DFT results

Within r2SCAN+D3(BJ), C10H24Cu2N4O8 (P-1) (at 8 GPa) (remark: not the ground state) is found to have a lowest optical phonon at the zone centre (negative if imaginary) of 92.05 cm⁻¹.
Within DFT (LDA), Mg$_2$Mn$_2$S$_3$Te (Cm, #8) (moments aligned in the same direction) is found to have a largest spin moment on one atom of 4.538 μB.
Within hybrid DFT (HSE06), Hf$_3$ZrNi$_4$Ga$_2$Sb$_2$ (C2, #5) ([001] axis strained uniaxially by +2.4%) is found to have a theoretical smallest direct gap of 0.555 eV, an energy relative to the unstrained cell of 6.473 meV/atom and a uniaxial stress, positive in tension of 4.974 GPa.
CoSb2-type iridium pernitride (-0.75% equibiaxial strain in (100)) was studied in DFT (r2SCAN), where its volume equals 9.1 Å³/atom.
Within SCAN0, Ba$_2$OTe (P4/nmm, #129) (-1% equibiaxial strain in (001)) is found to have a theoretical smallest direct gap of 3.532 eV and a median energy of the optical transitions of 7.427 eV. Measurements on unstrained Ba2OTe (P4/nmm) find an optical gap of 3.0 eV (approximate value).
Within hybrid DFT (HSE06), AgZnTe$_2$ (I$\bar{4}$2d, #122) (remark: doubtful: it includes the strain energy of another functional's geometry) is found to have an energy of formation of -0.23 eV/atom.
ScCa$_2$TaO$_6$ (Fm$\bar{3}$m, #225) (cell parameters taken from ScPb$_2$TaO$_6$) was studied in TPSS (remark: doubtful), where its hole mass (harmonic mean over directions) equals 1.311 m_e.
Within WC, Ag$_3$In$_2$ (C2/m, #12) is found to have a density of states within about 0.2 eV of the Fermi level of 0.289 states/eV per atom.
Within DFT (r2SCAN), SrMnSb$_2$ (P4/nmm, #129) is found to have a lattice constant a of 4.412 Å, a lattice constant c of 11.69 Å, a density of 5.638 g/cm³ and a mean distance to the nearest neighbour of 3.019 Å.
AuGaOS (P2$_1$/c, #14) was studied in HLE16, where its mean electron mass equals 0.82 m_e.
strontium hafnate (Cmcm, #63) (uniaxially strained by +2% along [100], zero transverse strain) was studied in DFT (PBEsol), where its hole mass (harmonic mean over directions) equals 2.368 m_e, its energy relative to the unstrained cell equals 2.448 meV/atom and its uniaxial stress, positive in tension equals 2.111 GPa.
Within DFT (PBEsol), CrCo2Sn (Fm-3m) (remark: without LO-TO splitting) is found to have a top optical phonon of 240 cm-1.